Simulation summary

Within r2SCAN+rVV10, Sc/Mo co-substituted Pca2₁ HfO2 (Sc on 6.25% of cation sites, Mo on 3.12% of cation sites) (cell and ions relaxed to zero stress, single Hf29Sc2MoO64 SQS cell, single-domain state, 1 along the long axis, 3 along P measured from the fluorite phase) (remark: not checked against measurements) is found to have an elastic stiffness coefficient c11 (Voigt notation) of 381 GPa, an elastic stiffness coefficient c22 (Voigt notation) of 403 GPa, an elastic stiffness coefficient c33 (Voigt notation) of 396 GPa, an elastic stiffness coefficient c23 (Voigt notation) of 129 GPa, an elastic stiffness coefficient c13 (Voigt notation) of 108 GPa and an elastic stiffness coefficient c12 (Voigt notation) of 143 GPa.

Within B3LYP-D4/C-PCM with no outer waters, [WO(C2O4)3]2− in water (pentagonal bipyramidal, singlet, ligand bound by 6 carboxyl O; ligand, in any protonation state: oxalate) is found to have a largest harmonic wavenumber of 1804 cm-1.